Simulation summary

- AgCuZnSiTe4 (I-4, tetragonal), (1 0 1) slab, terminated by half a plane of Zn, with Te beneath, from the bulk band edges: HSE06 electron affinity 4.3 eV
- rock-salt strontium oxide, (1 1 0) slab, SrO-terminated, with SrO beneath, from the bulk band edges: r2SCAN electron affinity 0.1 eV; vs experimental value: SrO (Fm-3m): electron affinity = 1 eV
- Ba2SrO3 (Immm, orthorhombic), (1 0 3) slab, O-terminated, with Ba2SrO beneath, from the bulk band edges: HSE06 electron affinity 0.4 eV
- BaBi2B4O10 (P21/c, monoclinic), (1 0 -2) slab, O-terminated, with B beneath, from the bulk band edges: r2SCAN electron affinity 1.8 eV
- La6IrO12 (R-3), (0001) surface, ending in 3 O over 3 O and 3 La, from the bulk band edges: HSE06 electron affinity 4.0 eV
- Pb9O4Br10 (P4/n, tetragonal), (1 1 0) slab, terminated by half a plane of Br, with PbBr beneath, from the bulk band edges: HSE06 electron affinity 3.5 eV
- Li2CeP2 (P-3m1, trigonal), (0001) slab, Li-terminated, with P beneath, from the bulk band edges: HSE06 electron affinity 2.5 eV
- Mg3Ta6O11 (P-3m1, trigonal), (01-11) slab, terminated by half a plane of Mg, with Ta beneath, from the bulk band edges: HSE06 electron affinity 1.6 eV
- selenium dioxide (P212121, orthorhombic), (0 1 1) slab, O-terminated, with Se, O and O beneath, from the bulk band edges: r2SCAN+rVV10 electron affinity 3.7 eV
- Na2MgSn (P63/mmc, hexagonal), (0001) slab, Na-terminated, with MgSn beneath, from the bulk band edges: HSE06 electron affinity 2.1 eV
- ZnMnSiO4 (Cmcm, orthorhombic), (0 0 1) slab, terminated by half a plane of Mn, with O beneath, from the bulk band edges: HSE06 electron affinity 2.9 eV
- CsCu3S2 (P-3m1), (10-13) surface, ending in half a plane of CsCu2 over S, from the bulk band edges: HSE06 electron affinity 2.6 eV